Within HSE06 ΔSCF on r2SCAN+rVV10 geometries, an N atom (in H3N2; bonded to 2 H and N; accepting an H bond from O, donating an H bond to O) of the adsorbed product of the step OH* + N2H4 → NHNH2* + H2O on hydroxylated rutile SnO$_{2}$(110) (OH_t 4.7 nm⁻², OH_br 4.7 nm⁻²) (adsorbate coverage of 0.78 per nm²) (remark: not checked against measurements; the product may have lower forms) is found to have a BE(N 1s) − BE(N 1s, N bonded to 2 H and N in N$_{2}$H$_{4}$ gas) of -0.22 eV. An ordered monolayer of the carboxylic acid C12H24O2 (R-COOH → RCOO* + ½ H2, R = undecyl) on bare Ni(111) substrate (coverage 4.81 molecules nm⁻², 1 per surface cell) was studied in BEEF-vdW on rev-vdW-DF2 geometries (remark: this kind of calculation missed its lab check; such changes were mostly too negative), where its Φ$_{coated}$ − Φ$_{uncoated}$ equals -1.25 eV. Within r²SCAN, antipolar orthorhombic (Pbca) ZrO2 with Se on 3.12% of the anion sites (no applied stress or strain, modeled with a Zr$_{32}$O$_{62}$Se$_{2}$ cell) (remark: not checked against measurements) is found to have a smallest of the three pseudocubic lattice parameters of 5.093 Å, an intermediate pseudocubic lattice constant of 5.130 Å and a longest pseudocubic lattice parameter of 5.314 Å. the reaction Co(acac)2(g) + 2/3 Si3H8(g) → CoSi2(s) + 6/5 CH2CCCCH2(g) + 4 CO(g) + 109/15 H2(g) (acac: acetylacetonate) was studied in rev-vdW-DF2 (remark: this method missed its lab check, putting depositions too far uphill), where its ΔE$_{el}$ for the reaction equals 8.70 eV, its reaction free energy at 200 °C with each gas at 1 bar equals 0.18 eV, its reaction free energy at 300 °C with each gas at 1 bar equals -1.29 eV and its reaction free energy at 400 °C with each gas at 1 bar equals -2.76 eV. Within r2SCAN+rVV10 with HSE06 band edges, interstitial Mn in 3R-MoS2 (space group R3m) (remark: a lower state may be missing; such peaks were too low in GaN) is found to have a peak photon energy emitted if hole capture by the +1 charge state is radiative of 0.86 eV. Within GGA-PBEsol, the band of the In-O stretch of O bonded to Ga, In and Sn (mixed with the Sn-O stretch of O bonded to Ga, In and Sn; one mode per cell) at the reacting site before the step O-SnMe3* + H2O → O-SnMe2(OH)* + CH4 (earlier: SnMe4 binds at O-H and loses Me as CH4) on a-InGaZnO$_{4}$ terminated by OH at an areal density of 6.9 nm⁻² (1.2 nm² per periodic cell) (remark: such values missed their lab check in r2SCAN+rVV10; one small patch, and a learned potential made the glass) is found to have a harm. freq. of 509 cm⁻¹. Within HSE, O on C's site next to a vacancy of C in C (space group Fd-3m) (charge +1, spin 1/2, about Cs symmetry, nucleus: C with 4 C at 1.54 to 1.56 Å, 2.43 Å from the atom with the most spin, mean of 2 alike) (remark: may be spin-contaminated) is found to have an A(¹³C) principal value (smallest in magnitude) of 23.9 MHz, a ¹³C hyperfine tensor eigenvalue with the second-largest absolute value of 24.1 MHz, a principal ¹³C hyperfine coupling constant of largest magnitude of 37.6 MHz and a core contribution to A$_{iso}$(¹³C) of -4.25 MHz. Zn at the Σ13 (510)[001] symmetric tilt grain boundary in fcc Cu (1.02 solute atoms per nm²) was studied in RPBE (remark: the same calculation in r2SCAN missed its lab check), where its strongest-binding-site segregation energy, relative to the most stable site in bulk Cu (negative if bound) equals -0.20 eV. Within rev-vdW-DF2, a layer of atomic N on the Si-terminated tetragonal WSi2(112) surface (N at a coverage of 4.8 × 10¹⁸ atoms m⁻²) (remark: this method missed its lab check on pure metals) is found to have an E$_{ads}$ per N atom vs. gas-phase NH$_{3}$ − (3/2) H$_{2}$, negative when exothermic of -0.07 eV. Within LAK on r2SCAN geometries, a Ga atom (bonded to 4 O; to 5 O without the defect; 2.38 Å from the defect) at an O vacancy (charge 0; the missing O was bonded to 2 Ga and 2 Zn; nearest metals Ga at 1.3 Å, Zn at 1.8 Å, Zn at 2.0 Å, Ga at 2.4 Å and Ga at 3.2 Å) in a-InGaZnO (In:Ga:Zn = 1:2:1) (remark: such values missed their lab check; a learned potential made the glass; includes a lasting rearrangement of the glass) is found to have a NQCC C_Q for Ga-71 of 27.0 MHz. 2H-MoSe2 (P63/mmc) with Tc on 4.17% of the Mo sites (6.7×10²⁰ cm⁻³) (bulk layered crystal, periodic array of neutral dopants, at the undoped r2SCAN+rVV10 lattice, site symmetry mm2, no spin-orbit coupling) was studied in LAK on r2SCAN+rVV10 geometries (remark: not checked against measurements; another form is close in energy, and other methods may prefer it), where its doping-induced valence band edge shift (aligned at the host cores) equals -0.026 eV, its fraction of spectral weight preserved at the valence band edge equals 95 %, its Tc character of the VBM equals 4.0 %, its E$_{v}$(minority spin) − E$_{v}$(majority spin) equals 0.059 eV, its host-core-aligned shift of the conduction band minimum (CBM) with doping equals -0.029 eV and its conduction-band-edge spectral weight after doping equals 67 %. The reaction SiH2Cl2(g) → SiH2Cl* + Cl* (dissociative adsorption; SiH2Cl goes to the Ge atom and Cl to the Ga atom) at the two atoms of one dimer (bare Ge and bare Ga) on otherwise hydrogen-covered germanium (001)-(2×1) surface (in-plane supercell area 2.56 nm²) was studied in transition-state theory on RPBE//r2SCAN+rVV10 (remark: r2SCAN+rVV10 missed its lab check on barriers), where its log10 of the rate in s⁻¹ per unoccupied site for gas-phase reactant at 1 Torr crossing the barrier at 300 °C equals -5.3, its log10 of the rate in s⁻¹ per unoccupied site for gas-phase reactant at 1 Torr crossing the barrier at 400 °C equals -4.3 and its log10 of the rate in s⁻¹ per unoccupied site for gas-phase reactant at 1 Torr crossing the barrier at 500 °C equals -3.5. Within r2SCAN+rVV10//rev-vdW-DF2, the reaction CH3CCH* → CH2CCH* + H* on Al/Ru-terminated RuAl(110) (remark: not checked against measurements; the slab's lower magnetic state isn't used) is found to have a reaction energy at infinite separation of the adsorbed species of 0.26 eV. the gas-phase abstraction channel Ni(tmeda)Cl$_{2}$ + Cl → Ni(CH$_{3}$N(CH$_{3}$)CH$_{2}$CHN(CH$_{3}$)CH$_{3}$)Cl$_{2}$ + HCl (tmeda: tetramethylethylenediamine) was studied in transition-state theory with Eckart tunneling on PBE0-D3(BJ)//ωB97X-D3(BJ) (remark: not checked against measurements; spin-contaminated; part of the path wasn't followed, so the barrier may be higher; overstated, as the saddle lies below the reactants), where its log10 of the high-pressure-limit rate constant (cm³ molecule⁻¹ s⁻¹) at 100 °C equals -9.4, its log10 of the high-pressure-limit rate constant (cm³ molecule⁻¹ s⁻¹) at 200 °C equals -9.4, its log10 of the high-pressure-limit rate constant (cm³ molecule⁻¹ s⁻¹) at 300 °C equals -9.3 and its log10 of the high-pressure-limit rate constant (cm³ molecule⁻¹ s⁻¹) at 400 °C equals -9.3. Zn on In's site in bixbyite In2O3 (space group Ia-3) (C2-symmetric In site, charge +3, 2 unpaired electrons, no free-carrier scattering) was studied in r2SCAN + T-matrix and Boltzmann transport (remark: this method missed its lab check on dopants that give free carriers; the defect's scattering is probably a little low; leaves out scattering by the defect's spin or reorientation; rough, as it's largely extrapolated to long waves; rough, as an atom is too loosely held to be harmonic; sensitive to a small gap between the defect's levels), where its lattice thermal conductivity at 300 K for a defect concentration of 1 × 10²¹ cm⁻³ equals 3.45 W/mK. A complex of a missing phosphorus atom and a substitutional tin impurity at the indium site in zinc-blende InP (space group F-43m) (charge +1, spin 1/2, about Cs symmetry, nucleus: P with 3 In at 2.57 Å and 1 Sn at 2.61 Å, 4.83 Å from the atom with the most spin) was studied in DD-PBE0 on HSE06 geometries (remark: this charge is never the stable one; the isotropic part lacks core polarization), where its isotropic ³¹P hyperfine coupling constant equals 75.4 MHz and its ³¹P anisotropic hyperfine coupling constant b (A∥ = a + 2b) equals 8.88 MHz.